{"formula": "bixbyite In2O3", "sg": "Ia-3", "case": "Ni on In's site, on the In site with 6 O neighbours at a mean 2.18 Å, net spin 0 μB at charge +1 and 1 μB at charge 0", "xc": "HISS", "remark": "a lower electronic state was found; such values missed their lab check", "spectral width of the emission at T = 0 K (e⁻ capture, initial q = +1) [eV]": 0.51}
{"formula": "m-HfO2", "case": "Os-for-Hf substitution, spin magnetic moments of 2 and 1 μB in charge states 0 and -1, respectively", "xc": "HISS", "remark": "such values missed their lab check", "spectral width of the emission at T = 0 K (e⁻ capture, initial q = 0) [eV]": 0.55}